DFT results

When atomic I adsorbed on Si-terminated PtSi(011) (axes b < a < c) precovered with 17.7 Pt per nm² (1.58 nm² cell) is calculated with rev-vdW-DF2, the shortest bond from adsorbate I to surface Pt is 2.67 Å.